Q: What does r²SCAN give for monoclinic Rb2TlGaSe6 (space group Cm, No. 8)?
A: The lowest optical phonon at the zone centre (negative if imaginary) is -130.5 cm⁻¹.

Q: What does r²SCAN give for rhombohedral MgHg2Zn2O5 (space group R3m, No. 160) (remark: without LO-TO splitting)?
A: The highest zone-center phonon frequency is 621 cm⁻¹.